Computed values

We ran rev-vdW-DF2 on cleavage of ZrBr₃* into ZrBr₂* + Br* on a D0₂₃ ZrAl₃(110) slab terminated by Al and found that its Zr–Br distance in the transition state, breaking bond is 3.41 Å, its ν_imag of the transition state (magnitude, slab frozen) is 46 cm^-1, its net Bader charge on the adsorbate in the activated complex is -0.84 e and its zero-point energy correction to the forward activation energy is -0.01 eV.